{"formula": "(0001)-oriented rhombohedral Pb2BiTe4 surface", "sg": "R-3m", "xc": "r2SCAN+rVV10", "work function [eV]": 5.62}
{"formula": "MoAs2S", "sg": "P-1", "case": "(101) surface", "xc": "r2SCAN+rVV10", "work function [eV]": 4.79}
{"formula": "(010)-oriented monoclinic Ni2PtSi6 surface", "sg": "C2/c", "case": "spin polarization neglected", "xc": "r2SCAN", "work function [eV]": 4.61}
{"formula": "(001)-oriented tetragonal MgHfPt5 surface", "sg": "P4/mmm", "xc": "r2SCAN", "work function [eV]": 3.22}
{"formula": "(210)-oriented orthorhombic LuNiGe surface", "sg": "Pnma", "case": "spin polarization neglected", "xc": "r2SCAN", "work function [eV]": 4.02}
{"formula": "(010)-oriented orthorhombic IrSiP surface", "sg": "Pmn21", "xc": "r2SCAN", "work function [eV]": 5.46}
{"formula": "(100)-oriented cubic RhPtP surface", "sg": "F-43m", "xc": "r2SCAN", "work function [eV]": 5.22}
{"formula": "tetragonal iron monoaluminide (FeAl)", "sg": "P4/mmm", "case": "(101) slab", "xc": "r2SCAN", "work function [eV]": 4.67}
{"formula": "(12-32)-oriented rhombohedral Sc2WAl3 surface", "sg": "R-3m", "xc": "r2SCAN", "work function [eV]": 3.82}
{"formula": "(110)-oriented cubic Rh2ZnGe surface", "sg": "Fm-3m", "xc": "r2SCAN", "work function [eV]": 4.92}
{"formula": "TaAu12", "sg": "Im-3", "case": "(111) surface", "xc": "r2SCAN", "work function [eV]": 5.08}
{"formula": "(11-20)-oriented trigonal Fe2Rh3Zn surface", "sg": "P-3m1", "xc": "r2SCAN", "work function [eV]": 4.72}